Calculated properties

La3YNi4 (Cm, #8) by r²SCAN -> mean distance from La to its 7 nearest neighbours 2.977 Å, mean distance from Y to its 7 nearest neighbours 2.951 Å